pair of neutral Si and Pd atoms in vacuum, spin-polarized (unrestricted), lowest state found by scalar-relativistic LDA (remark: unlike r2SCAN's) => number of excess majority-spin electrons at a distance of 0.5 Å 0.00, number of excess majority-spin electrons at a distance of 0.7 Å 0.00, number of excess majority-spin electrons at a distance of 1.3 Å 0.00
pair of neutral Fe and Tl atoms in vacuum, spin-polarized (unrestricted), lowest state found by scalar-relativistic ωB97M-V (remark: unlike r2SCAN's) => number of excess majority-spin electrons at a distance of 1 Å 1, number of excess majority-spin electrons at a distance of 1.6 Å 1